Calculated properties

Task: estimate the sX-LDA result for Br₃F (#36).
Answer: computed lowest direct band-gap energy E_dir 2.771 eV and harmonic mean of the directional hole effective masses 3.208 m₀

Task: estimate the rev-vdW-DF2 result for CH₃Cl (#36).
Answer: electron effective mass 0.92 m₀

Task: estimate the LDA result for Mg₂O₆Sn₃Zn (#6).
Answer: electron effective mass 0.51 m₀

Q: What does HSE06@PBE give for a nanosheet of lead(II) iodide (-1% biaxial strain in its plane)?
A: The IP is 6.82 eV.

Task: estimate the SCAN+rVV10 result for HgV₈ (#139).
Answer: D(E) averaged from about 0.2 eV below to about 0.2 eV above EF 1.113 states/eV per atom

Task: estimate the r²SCAN result for GaHSiSr (#156) (+2.4% biaxial strain in the (10-10) plane).
Answer: electron effective mass 0.27 m₀

Q: What does PBEsol give for O₆RuScSr₂ (#2) (on the lattice of Sr2LaRuO6)?
A: The mean nearest-neighbor separation is 2.168 Å and the ⟨d⟩ from the Sc site to its 6 NNs is 2.189 Å.

Task: estimate the HSE06 result for Co₂La₆Ni (#162).
Answer: ΔHf 0.02 eV per atom

Q: What does r²SCAN give for CoPd2Ge4 (C2/m)?
A: The ΔHf is -0.19 eV per atom.

Task: estimate the PBEsol result for CaGeHg (#194).
Answer: bulk modulus K 65 GPa

Task: estimate the MACE-MPA-0+D3(BJ) (machine-learned potential) result for Cu₂MgS₄Si (#31) (-0.75% biaxial strain in the (100) plane).
Answer: strain energy 0.691 meV/atom and mean in-plane stress σ∥ (positive = tensile) -0.810 GPa

Task: estimate the PBEsol result for Co₃Mn₃Ni₂ (#71) (+1% biaxial strain in the (100) plane).
Answer: computed bandgap 0.00 eV

Task: estimate the r²SCAN+rVV10 result for CuTaTe₅ (#63).
Answer: volume 27.6 Å3/atom

Q: What does PBEsol give for FeCoB2 (P21/m) (P21/m order with 60% unlike pairs)?
A: The net magnetization is 0.21 μ_B/atom.

Task: estimate the OFR2 result for cubic STO.
Answer: median optical transition energy 5.666 eV

Task: estimate the r²SCAN result for Cr₄LaSe₈ (#166) (spins ferromagnetic).
Answer: D(E) averaged from about 0.4 eV below to about 0.4 eV above EF 0.296 states/eV per atom, spin polarization near the Fermi level 75.76 % and largest single-site spin moment (m_max) 3.116 μB

Task: estimate the r²SCAN+SOC result for BaPdSn₂ (#63).
Answer: computed bandgap 0.00 eV

Task: estimate the r²SCAN result for beta-MoGe2 (I4/mmm) (-1.2% biaxial strain in the (100) plane).
Answer: lattice parameter c 8.093 Å, crystallographic density Dx 9.029 g/cm^3, mean nearest-neighbor separation 2.645 Å, shortest Mo–neighbor distance in the first coordination shell 2.684 Å, distance from Mo to its farthest first-shell neighbor 2.734 Å and perpendicular strain ε⊥ along the (100) normal 0.660 %
Experimentally, unstrained MoGe2 (β, I4/mmm) has a = 3.313, c = 8.195 Å (X-ray diffraction). Experimentally, unstrained MoGe2 (β, MoSi2 type, I4/mmm) has a density of 8.91 g/cm³ (calculated from X-ray cell).

Task: estimate the rev-vdW-DF2 result for ZrSn2S4Se2 (C2/m) (+3% biaxial strain in the (001) plane).
Answer: strain energy 15.49 meV/atom and mean in-plane stress σ∥ (positive = tensile) 3.168 GPa

Q: What does PBEsol give for w-indium(III) nitride (+3% shear strain between [11-20] and [1-100])?
A: The strain energy is 2.310 meV/atom and the shear component of the stress tensor is 1.604 GPa.

Task: estimate the HSE06 result for copper(II) molybdate (#63).
Answer: distance from O to its farthest first-shell neighbor 1.995 Å

Task: estimate the AM05 result for FeInNZn₂ (#123) (remark: not the ground state).
Answer: net magnetization 0.12 μ_B/atom

Task: estimate the r²SCAN result for SrPO3 (I4/mmm).
Answer: computed bandgap 1.41 eV

Q: What does PBEsol give for Cr₃Nb₇ (#12)?
A: The volume is 15.6 Å3/atom.

Task: estimate the OFR2 result for AsBaSb (#11) (remark: doubtful).
Answer: D(E) averaged from about 0.2 eV below to about 0.2 eV above EF 0.317 states/eV per atom

Q: What does PBEsol give for Ga₂Ti₅ (#12)?
A: The volume is 15.7 Å3/atom.

Q: What does r²SCAN give for Cr₇Ga (#139) (remark: doubtful)?
A: The volume is 13.2 Å3/atom.

Q: What does MACE-MPA-0 (machine-learned potential) give for Ba4PtOI2 (P2/m)?
A: The ΔHf is -1.56 eV per atom.

Q: What does PBEsol give for CrMn₆Ti₅ (#71) (+1.5% uniaxial strain along [010])?
A: The computed bandgap is 0.00 eV.

Task: estimate the r²SCAN+rVV10 result for Ba2NiLi3Si2 (P3m1).
Answer: volume 22.3 Å3/atom

Task: estimate the HSE06 result for Cd₂In₃MgSc₆ (#12).
Answer: volume 22.3 Å3/atom

Q: What does MACE-MPA-0 (machine-learned potential) give for AsAu₃Cd₂O₆ (#12)?
A: The ΔHf is -0.83 eV per atom.